[rev-vdW-DF2//r²SCAN+rVV10] amorphous MoO3 with 4.1 OH per nm² (a model of molybdenum's native oxide), reaction C4H12NSi* + H2 → C4H13NSi + H* at a full inhibitor layer of bis(dimethylamino)dimethylsilane (bound by SiMe2(NMe2)2 + H* → SiC4H12N* + C2H7N; 2.0 per nm²), 1.46 nm² cell (remark: r2SCAN+rVV10 missed its lab check on layers' densities and losses; from a constrained structure, not a true saddle; one patch of a glass that a learned potential made): ΔE‡ (from the adsorbed state) = 1.68 eV, saddle-point energy relative to the isolated reactants = 1.55 eV
[r²SCAN+rVV10] TiN(111), with a full layer of O in the places of the next N, and H on one O in three, carrying the product of O-H* + Ru(EtCp)(NC4H4) → O-Ru(EtCp)* + pyrrole, reaction Ru(EtCp)* + H2 → RuH(EtCp)* + H* (with that H on an atom that held the fragment), 0.93 nm² cell (remark: not checked against measurements; the precursor's own reaction is doubtful): ΔE‡ (from the adsorbed state) = 0.64 eV, saddle-point energy relative to the isolated reactants = 0.53 eV, reaction energy to the adsorbed products, relative to the separated reactants = 0.38 eV
[HSE06-D3(BJ)//r²SCAN+rVV10] aminated monoclinic HfO2(001), with 3.8 bridging NH2 and 3.8 bridging OH per nm², reaction HfCl4 → HfCl3* + Cl*, 1.06 nm² cell (remark: r2SCAN+rVV10 missed its lab check on barriers; a lower path may exist; the slab has a lower form): ΔE‡ (from the adsorbed state) = 1.77 eV, saddle-point energy relative to the isolated reactants = -0.88 eV
[r²SCAN+rVV10] clean (001) surface of C54-TiSi2, reaction C6H6N* + H2O → aniline + OH* at a full inhibitor layer of aniline (bound by aniline → C6H6N* + H*; 4.5 per nm²), surface cell area 1.57 nm² (remark: this method missed its lab check on layers' densities and losses; a higher saddle may lie on the way; a lower path may exist; the saddle may be that of another motion; the slab has a lower form): ΔE‡ (from the adsorbed state) = 0.97 eV, saddle-point energy relative to the isolated reactants = 0.04 eV
[optB88-vdW//r²SCAN+rVV10] Cl(0.5 ML, fourfold hollow)/Cu(100) in a c(2×2) structure, reaction RuO4 → RuO3* + O*, surface cell area 1.01 nm² (remark: r2SCAN+rVV10 missed its lab check on barriers; a higher saddle may lie on the way; other bonds change too; the saddle may be that of another motion): ΔE‡ (from the adsorbed state) = 0.71 eV, saddle-point energy relative to the isolated reactants = 0.34 eV
[optB88-vdW//r²SCAN+rVV10] cobalt (0001) with 100% of its fcc hollows filled by adsorbed H, reaction MoO2Cl2 → MoO2Cl* + Cl*, surface cell area 0.84 nm² (remark: r2SCAN+rVV10 missed its lab check on barriers; an unconfirmed saddle): ΔE‡ (from the adsorbed state) = 1.51 eV, saddle-point energy relative to the isolated reactants = 1.00 eV
[optB88-vdW//r²SCAN+rVV10] amorphous Al2O3 surface with 7.2 F atoms per nm², reaction F* + Hf(MeCp)2Me(OMe) → Me* + Hf(MeCp)2F(OMe) (Hf(MeCp)2Me(OMe) = methoxo(methyl)bis(methylcyclopentadienyl)hafnium), surface cell area 2.22 nm² (remark: r2SCAN+rVV10 missed its lab check on barriers; a lower path may exist; an unconfirmed saddle; one patch of a glass that a learned potential made; the slab has a lower form): ΔE‡ (from the adsorbed state) = 1.53 eV, saddle-point energy relative to the isolated reactants = -0.82 eV
[r²SCAN+rVV10] bare W(110), reaction [C8H18O3P]H* + MoCl5 → [C8H18O3P]MoCl4* + HCl at a full inhibitor layer of octylphosphonic acid (bound by OctPO3H2 → PC8H18O3* + ½ H2; 5.4 per nm²), 1.48 nm² cell (remark: not checked against measurements; from a constrained structure, not a true saddle; the adsorbed precursor is ionized, so this holds only at about one per cell): ΔE‡ (from the adsorbed state) = 3.22 eV
[optB88-vdW//r²SCAN+rVV10] hydroxylated monoclinic ZrO2(-111), with 4.5 bridging OH per nm², carrying the product of O-H* + Ru(cymene)(chd) → O-Ru(cymene)(chd·H)*, reaction Ru(cymene)(chd·H)* + H2 → RuH(cymene)(chd·H)* + H* (with that H on an atom that held the fragment), surface cell area 1.33 nm² (remark: not checked against measurements; a lower path may exist): ΔE‡ (from the adsorbed state) = 0.89 eV, saddle-point energy relative to the isolated reactants = 0.77 eV
[r²SCAN+rVV10] methylated amorphous SiO2 (a model of SiOCH), with 2.8 Si-CH3 and 1.4 OH per nm², carrying the product of O-H* + Ru(acac)2(CO)2 → O-Ru(acac)(CO)2* + Hacac, reaction Ru(acac)(CO)2* + H2 → RuH(CO)2* + Hacac, surface cell area 1.45 nm² (remark: not checked against measurements; one patch of a glass that a learned potential made; the slab may have a lower form): ΔE‡ (from the adsorbed state) = 0.86 eV, saddle-point energy relative to the isolated reactants = 0.31 eV, reaction energy to the adsorbed products, relative to the separated reactants = -0.79 eV, reaction energy including product desorption, relative to the separated reactants = 0.73 eV, ΔE_r for non-interacting reactants going to non-interacting products, with the surface annealed = 0.61 eV, desorption energy E_des of the gas-phase product = 1.52 eV
[optB88-vdW//r²SCAN+rVV10] clean Mo(110) surface, reaction Ru(acac)2(CO)2 → Ru(acac)(CO)2* + acac* (Ru(acac)2(CO)2 = bis(acetylacetonato)dicarbonylruthenium), surface cell area 1.54 nm² (remark: r2SCAN+rVV10 missed its lab check on barriers; a higher saddle may lie on the way; a lower path may exist; a structure isn't fully relaxed; an unconfirmed saddle; the adsorbed molecule has a nearly broken bond; the saddle may be that of another motion): ΔE‡ (from the adsorbed state) = 0.09 eV
[ωB97M-V//r²SCAN+rVV10] β-phase Si3N4(0001) covered by 6.0 OH and 6.0 NH per nm², reaction O-H* + Ru(C6H6)(chd) → O-Ru(chd)(C6H6·H)* (Ru(C6H6)(chd) = (benzene)(1,3-cyclohexadiene)ruthenium), surface cell area 1.50 nm² (remark: r2SCAN+rVV10 missed its lab check on barriers; a lower path may exist; the slab has a lower form): ΔE‡ (from the adsorbed state) = 1.85 eV, saddle-point energy relative to the isolated reactants = 0.98 eV
[optB88-vdW//r²SCAN+rVV10] pristine NiAl(110), reaction Hf(NMe2)4 → Hf(NMe2)3* + NMe2* (Hf(NMe2)4 = tetrakis(dimethylamido)hafnium) at a full inhibitor layer of butanethiol (bound by BuSH → C4H9S* + ½ H2; 6.5 per nm²), surface cell area 0.92 nm² (remark: not checked against measurements; a surface atom is drawn up, over an unknown barrier; an inhibitor lifts off the surface, over an unknown barrier; an unconfirmed saddle; crowded by its periodic images; includes a rearrangement of the surface): ΔE‡ (from the adsorbed state) = 1.65 eV
[HSE06-D3(BJ)//r²SCAN+rVV10] ZnO(0001) (wurtzite, hydroxylated, bridging OH 5.6/nm²), reaction Mo(CO)6 → MoC6O6* (in which the surface's O-H bond parts), surface cell area 1.08 nm² (remark: r2SCAN+rVV10 missed its lab check on barriers; the polar slab has an unscreened field): ΔE‡ (from the adsorbed state) = 0.30 eV, saddle-point energy relative to the isolated reactants = -0.32 eV
[rev-vdW-DF2//r²SCAN+rVV10] amorphous TiO2 with 4.1 OH per nm², carrying the product of O-H* + Ru(dmpd)2 → O-Ru(dmpd)* + Hdmpd, reaction Ru(dmpd)* + H2 → RuH* + Hdmpd, 1.46 nm² cell (remark: not checked against measurements; one patch of a glass that a learned potential made; the precursor's own reaction is doubtful): ΔE‡ (from the adsorbed state) = 0.30 eV, saddle-point energy relative to the isolated reactants = -0.07 eV, reaction energy to the adsorbed products, relative to the separated reactants = -0.31 eV, reaction energy including product desorption, relative to the separated reactants = 2.97 eV, desorption energy E_des of the gas-phase product = 3.28 eV
[r²SCAN+rVV10] model Ru native oxide: disordered RuO2 overlayer on Ru(0001), 3.8 OH per nm², reaction C2H3O2* → C2H3O* + O* at a full inhibitor layer of acetic acid (bound by AcOH + OH* → C2H3O2* + H2O; 3.8 per nm²), surface cell area 1.57 nm² (remark: this method missed its lab check on layers' densities and losses; a lower path may exist; one patch of a glass that a learned potential made): energy barrier to reaction = 2.12 eV